transition-state theory on optB88-vdW//r2SCAN+rVV10 predicts that the reaction O-[C4H12NSi]* + MoO2Cl2 → O-MoOCl2(O[C4H12NSi])* at a full inhibitor layer of bis(dimethylamino)dimethylsilane (bound by SiMe2(NMe2)2 + H* → SiC4H12N* + C2H7N; 1.8 per nm²), less one molecule per cell, on amorphous Al2O3 with 7.2 OH/nm² (cell footprint 1.11 nm², gas pressure set to 10 Pa) (remark: not checked against measurements; an unconfirmed saddle; one patch of a glass that a learned potential made; other bonds change too; the slab has a lower form; with estimated vibrations) has a log k (base 10, k in s⁻¹) for the surface reaction from the adsorbed state at 400 °C of 5.0.
transition-state theory on optB88-vdW//r2SCAN+rVV10 predicts that the reaction Ru(PhEt)(Et-chd) → Ru(PhEt)* + Et-chd* (Ru(PhEt)(Et-chd) = (1-ethyl-1,4-cyclohexadiene)(ethylbenzene)ruthenium) at a full inhibitor layer of butylphosphonic acid (bound by BuPO3H2 → PC4H10O3* + ½ H2; 5.7 per nm²), less one molecule per cell, on clean ruthenium (0001) surface (cell footprint 1.57 nm², gas pressure set to 10 Pa) (remark: not checked against measurements; from a constrained structure, not a true saddle; its electronic state is in doubt; the inhibitors move aside, over an unknown barrier; the reference layer relaxed to a lower form; with estimated vibrations) has a log k (base 10, k in s⁻¹) for the surface reaction from the adsorbed state at 250 °C of -61.8.
transition-state theory on HSE06-D3(BJ)//r2SCAN+rVV10 gives the reaction [C7H5O2]* + Ru(EtCp)2 → EtCp* + [C7H5O2]Ru(EtCp) (Ru(EtCp)2 = bis(ethylcyclopentadienyl)ruthenium) at a full inhibitor layer of benzoic acid (bound by PhCOOH + NH2* → C7H5O2* + NH3; 4.3 per nm²) on amorphous Si3N4 with 4.3 NH2 and 4.3 NH per nm² (1.16 nm² cell, gas at 10 Pa) (remark: not checked against measurements; from a constrained structure, not a true saddle; its edge-sharing tetrahedra may be unusually reactive; one patch of a glass that a learned potential made; the slab has a lower form; with estimated vibrations) a log k (base 10, k in s⁻¹) for the surface reaction from the adsorbed state at 250 °C of -93.0.
transition-state theory on rev-vdW-DF2//r2SCAN+rVV10 predicts that the reaction O-[C2H6ClSi]* + MoO2Cl2 → O-MoOCl2(O[C2H6ClSi])* at a full inhibitor layer of dichlorodimethylsilane (bound by SiMe2Cl2 + H* → SiC2H6Cl* + HCl; 2.8 per nm²) on amorphous SiO2 with 4.1 OH/nm² (cell footprint 1.45 nm², gas pressure set to 10 Pa) (remark: not checked against measurements; one patch of a glass that a learned potential made; the slab has a lower form; with estimated vibrations) has a log k (base 10, k in s⁻¹) for the surface reaction from the adsorbed state at 400 °C of 0.0.